When a (110) slab of tetrataenite (NiFe) (10.5-Å-thick slab) is calculated with PBEsol, the specific surface energy is 2.75 J m⁻².
When a (0001) slab of beta-germanium nitride in P6₃/m (6.2-Å-thick slab) is calculated with PBE (remark: doubtful: it includes the strain energy of another functional's geometry), the specific surface energy is 1.86 J m⁻².
When the (11-20) surface of Cd5S3Se2 in R-3m (4.0 Å film) is calculated with r2SCAN+D4 (remark: doubtful: it includes the strain energy of another functional's geometry), the specific surface energy is 0.58 J m⁻².
When a (110) slab of Li₂PtSb in F-43m (4.5-Å-thick slab) is calculated with MACE-MPA-0 (machine-learned potential), the specific surface energy is 0.62 J m⁻².
We ran PBE on a (110) slab of VNiSi in F-43m (9.7-Å-thick slab) and found that its specific surface energy is 1.93 J m⁻².
When the (11-20) surface of Ge2SiC in P3m1 (8.8 Å film) is calculated with LDA, the specific surface energy is 0.84 J m⁻².
We ran PET-OMAD-S (machine-learned potential) on a (100) slab of ordered Ta₀.₅Nb₀.₅N in Imm2 (8.7-Å-thick slab) and found that its specific surface energy is 3.26 J m⁻².
We ran SevenNet-0 (machine-learned potential) on the (010) surface of NaLiAl2O4 in C2/m (7.1 Å film) and found that its specific surface energy is 1.55 J m⁻².
When a (010) slab of Ga₂GeSiO₇ in Cm (8.1-Å-thick slab) is calculated with PBE+D3(BJ), the specific surface energy is 1.51 J m⁻².
We ran CHGNet 0.3.0 (machine-learned potential) on a (110) slab of FeCoMnNi in P4mm (6.1-Å-thick slab) and found that its specific surface energy is 1.24 J m⁻².
We ran rev-vdW-DF2 on a (110) slab of RuCoNiGe₆ in Imm2 (9.8-Å-thick slab) (remark: doubtful: it includes the strain energy of another functional's geometry) and found that its specific surface energy is 0.95 J m⁻².
We ran PET-OMAD-S (machine-learned potential) on a (110) slab of HfTaB₂ in P4/mmm (9.3-Å-thick slab) and found that its specific surface energy is 2.12 J m⁻².
We ran LDA on a (100) slab of ZrVNi₄ in C2/m (3.9-Å-thick slab) (remark: doubtful: it includes the strain energy of another functional's geometry) and found that its specific surface energy is 2.89 J m⁻².
When a (11-20) slab of Ti₂ZrCN₂ in P3m1 (6.2-Å-thick slab) is calculated with PET-OMat-S (machine-learned potential), the specific surface energy is 2.61 J m⁻².
We ran PBE on a (11-20) slab of layered lithium niobite (5.7-Å-thick slab) (remark: doubtful: it includes the strain energy of another functional's geometry) and found that its specific surface energy is 2.18 J m⁻².
We ran PBEsol on a (100) slab of ordered Sn₀.₅Ge₀.₅O₂ in Cmmm (6.5-Å-thick slab) and found that its specific surface energy is 1.00 J m⁻².
We ran PET-MAD-S 1.6 (machine-learned potential) on the (11-20) surface of KLuF4 in R-3m (7.8 Å film) and found that its specific surface energy is 0.48 J m⁻².
When the (100) surface of WIrO4 in Cmmm (13.1 Å film) is calculated with PBE (remark: doubtful: it includes the strain energy of another functional's geometry), the specific surface energy is 1.62 J m⁻².
When a (0001) slab of D024 TiNi₃ (14.4-Å-thick slab) is calculated with r²SCAN (remark: doubtful: it includes the strain energy of another functional's geometry), the specific surface energy is 2.36 J m⁻².
In the lab, Pt (Fm-3m) shows a mean surface energy of 2.28 J/m² (polycrystal). We ran PW91 on a (11-20) slab of hexagonal close-packed platinum (4.1-Å-thick slab) (remark: doubtful: it includes the strain energy of another functional's geometry) and found that its specific surface energy is 1.96 J m⁻².
When a (110) slab of PtNiGeSi in P4mm (7.0-Å-thick slab) is calculated with PBE (remark: doubtful: it includes the strain energy of another functional's geometry), the specific surface energy is 0.64 J m⁻².
We ran PBE on the (11-20) surface of PtNiCuAl2 in P3m1 (6.1 Å film) (remark: doubtful: it includes the strain energy of another functional's geometry) and found that its specific surface energy is 1.41 J m⁻².
When a (11-20) slab of ordered PbS₀.₅Se₀.₅ in R-3m (6.4-Å-thick slab) is calculated with PBE (remark: doubtful: it includes the strain energy of another functional's geometry), the specific surface energy is 0.51 J m⁻².
We ran LDA on the (110) surface of Fe2CoNi in P4/mmm (8.1 Å film) (remark: doubtful: it includes the strain energy of another functional's geometry) and found that its specific surface energy is 2.45 J m⁻².